Task: estimate the DFT (PBEsol) result for the (110) surface of Ru [Fm-3m] (4.0 Å film).
Answer: work function 4.53 eV
In the lab, Ru (P63/mmc) shows a work function of 4.8 eV (approximate).

Q: What does DFT (PBEsol) give for Ni substituting for Pt (site 3 of 4) in Pt9Pd2Au [P4/mmm] (1 in 36)?
A: The electronic density of states near the Fermi level (within about 0.4 eV) is 1.437 states/eV per atom, the spin polarization P close to the Fermi level is -3.24 % and the maximum local spin moment is 0.679 μ_B.

Task: estimate the PBEsol+DMFT result for MnFe5Ni [R3m].
Answer: maximum PM-phase persistent d-shell moment 2.284 μ_B and instantaneous d-shell moment (maximum over sites) 2.933 μ_B

Q: What does DFT-LDA give for MnZrS3 [P21/m] (remark: doubtful: it includes the strain energy of another functional's geometry)?
A: The E_f is -1.26 eV per atom.

Task: estimate the r2SCAN meta-GGA result for a Ga dopant on a Zn site (Ga_Zn) (5-fold site) in Ca3Cu3Zn8 [C2/m] (site fraction 1/16).
Answer: unit-cell parameter a 13.26 Å, unit-cell parameter b 9.093 Å, lattice parameter c 4.280 Å, average bond length at the dopant site (5 nearest neighbors) 2.614 Å and change in cell volume per atom 0.038 %

Task: estimate the DFT (PBEsol) result for the (100) face of YCuAs2 [I4/mmm] (5.8 Å thick film).
Answer: work function 4.33 eV

Q: What does r2SCAN meta-GGA give for L10 AuCu [P4/mmm]?
A: The electronic density of states near the Fermi level (within about 0.4 eV) is 0.282 states/eV per atom.

Task: estimate the DFT-LDA result for the (010) face of Mg2GeO4 (magnesium orthogermanate) [Pbam] (13.5 Å thick film).
Answer: calculated energy gap 3.25 eV
As measured, Mg2GeO4 (spinel, Fd-3m) has an optical gap of 5.1 eV (film, spectroscopic ellipsometry).